[r2SCAN+rVV10] Ru(EtCp)2 adsorbed on bare Pd(111), coverage 0.95 per nm², intact (remark: partly dissociated, with a bond stretched by over 18%): deformation energy of the surface = 0.22 eV, deformation energy of the adsorbate = 5.59 eV, interaction energy of the deformed adsorbate and surface = -7.72 eV, nonlocal dispersion term of the adsorption energy = -1.44 eV
[r2SCAN+rVV10] SiMe2(NMe2)2 adsorbed on bare monoclinic HfO2(001), not dissociated, surface concentration 0.95E14 cm-2 (remark: the surface is metastable, as it has a lower form; a bond of the surface opens): deformation energy of the surface = 0.52 eV, deformation energy of the adsorbate = 0.49 eV, interaction energy of the deformed adsorbate and surface = -3.08 eV, nonlocal dispersion term of the adsorption energy = -0.71 eV